Calculated properties

formula; space group; system; functional; remark; distance between the Zn-S neighbours that the load stretches most (at 47.5% tensile strain) [Å]; distance between the Zn-S neighbours that the load stretches most (at 50% tensile strain) [Å]; distance between the Zn-S neighbours that the load stretches most (at 52.5% tensile strain) [Å]; distance between the Zn-S neighbours that the load stretches most (at 55% tensile strain) [Å]; distance between the Zn-S neighbours that the load stretches most (at 57.5% tensile strain) [Å]
ZnS; F-43m; in tension along [100], other stresses relaxed; r2SCAN; past the first instability in r2SCAN; 2.648; 2.671; 2.694; 2.714; 2.729